Calculated properties

The Be-Cl pair (Be_Si–Cl_C) in 4H-silicon carbide (4H polytype, charge 0, spin 1/2, on the hexagonal site of C and the quasi-cubic site of Si, about C1 symmetry, nucleus: Cl with 3 Si at 2.21 to 2.50 Å and 1 Be at 2.23 Å, part of the defect, 2.5 Å from the atom with the most spin) was studied in PBEsol on HSE06 geometries (remark: the isotropic part lacks core polarization; in a test radical the isotropic part was over 25% off the all-electron value), where its isotropic ³⁵Cl hyperfine coupling a equals 56.7 MHz and its axial ³⁵Cl hyperfine coupling b (A∥ = a + 2b) equals 2.06 MHz.